Formula	Space group	Case	Method	Result
HgMgP4Si2	I-4, no. 82	-	r2SCAN	mean atomic volume 21.0 Å3/atom
Al2As5B4P	Cm, no. 8	point defect V_As^0 (site 4 of 5), calculated in a cell of 36 atoms	r2SCAN	largest atomic shift in the host crystal 0.561 Å